DFT results

crystal  symmetry  case  method  V/N [Å3/atom]
Ag7Cu3  C2/m  at 12 GPa  EAM (force field)  14